Calculated properties

[the study of adsorption in the RPA (on RPBE's orbitals and structures)] intermetallic Zr₂Cd₃In₃ (Pmmm), (001) facet: RPA site-preference energy of CO (top minus best other site) = 0.35 eV
[the study of adsorption in the RPA (on RPBE's orbitals and structures)] ruthenium beryllium germanide Ru₂BeGe (Fm3̄m), (110) facet: RPA site-preference energy of CO (top minus best other site) = -0.10 eV
[the study of adsorption in the RPA (on RPBE's orbitals and structures)] niobium aluminum boride NbAlB₄ (P6/mmm), (0001) facet: RPA site-preference energy of CO (top minus best other site) = 0.57 eV
[the study of adsorption in the RPA (on RPBE's orbitals and structures)] intermetallic Rh₂CuZn₃ (Cmmm), (010) facet: RPA site-preference energy of CO (top minus best other site) = -0.33 eV
[the study of adsorption in the RPA (on RPBE's orbitals and structures)] RhSb (Pnma), (011) surface: RPA site-preference energy of CO (top minus best other site) = -0.35 eV
[the study of adsorption in the RPA (on RPBE's orbitals and structures)] niobium gallium carbide Nb₄GaC₃ (P6₃/mmc), (0001) facet: RPA site-preference energy of CO (top minus best other site) = 0.36 eV
[the study of adsorption in the RPA (on RPBE's orbitals and structures)] titanium tungsten carbide Ti₂W₂C₃ (R3̄m), (0001) facet, sites: 2: RPA site-preference energy of CO (top minus best other site) = -0.17 eV
[the study of adsorption in the RPA (on RPBE's orbitals and structures)] platinum indium antimonide Pt₂InSb (P6̄m2), (112̄0) facet, sites: 2: RPA site-preference energy of CO (top minus best other site) = 0.30 eV
[the study of adsorption in the RPA (on RPBE's orbitals and structures)] yttrium silver selenide Y₂AgSe (Cmcm), (010) facet: RPA site-preference energy of CO (top minus best other site) = -0.38 eV
[the study of adsorption in the RPA (on RPBE's orbitals and structures)] rhodium germanide Rh₂Ge (Fm3̄m), (111) facet, sites: 2: RPA site-preference energy of CO (top minus best other site) = -0.38 eV
[the study of adsorption in the RPA (on RPBE's orbitals and structures)] intermetallic HfRh₂Au (P4/mmm), (111) facet: RPA site-preference energy of CO (top minus best other site) = 0.07 eV
[the study of adsorption in the RPA (on RPBE's orbitals and structures)] intermetallic PdPb₂ (I4/mcm), (110) facet: RPA site-preference energy of CO (top minus best other site) = -0.16 eV, RPA site energy difference for adsorbed H (atop minus most favorable other site) = 0.23 eV
[the study of adsorption in the RPA (on RPBE's orbitals and structures)] CaF2-type NiSi₂, (111) facet: RPA site-preference energy of CO (top minus best other site) = -0.14 eV
[the study of adsorption in the RPA (on RPBE's orbitals and structures)] CV₂Zn MAX phase, (0001) facet: RPA site-preference energy of CO (top minus best other site) = 0.35 eV
[the study of adsorption in the RPA (on RPBE's orbitals and structures)] intermetallic Pd₂PbBi (Cmc2₁), (001) facet: RPA site-preference energy of CO (top minus best other site) = -0.20 eV
[the study of adsorption in the RPA (on RPBE's orbitals and structures)] palladium gallium antimonide Pd₂GaSb (P2₁/c), (100) facet: RPA site-preference energy of CO (top minus best other site) = -0.29 eV